Computed values

Mg₃CdTe₄ (#215), Y at the Mg position, an ordered alloy / r2SCAN+rVV10 / nearest-neighbour distance dNN of Y (neighbour: Te), charge +1: 2.95 Å / distance of the Y atom from the lattice site, charge +1: 0.02 Å / nearest-neighbour distance dNN of Y (neighbour: Te), charge -1: 2.98 Å / distance of the Y atom from the lattice site, charge -1: 0.35 Å